Crystal & Symmetry & Case & Theory & Lowest optical phonon frequency at Γ (imaginary shown as negative) [cm⁻¹] \\
\hline
hexagonal ZrS$_{2}$ & #186 & +3% uniaxial strain along [11-20], other dimensions held & PET-OMat-S+D3(BJ) (machine-learned potential) & 24.27 \\
monoclinic Hf$_{2}$ZrSSe$_{5}$ & #8 & - & rVV10 & 51.46 \\
Ca3ZnAg2 & P4/mmm & - & PET-MAD-S 1.6 (machine-learned potential) & 65.62 \\
rhombohedral LiSc$_{2}$NbO$_{6}$ & #146 & +1.5% biaxial strain in the (0001) plane & DFT (PBEsol) & 156.3 \\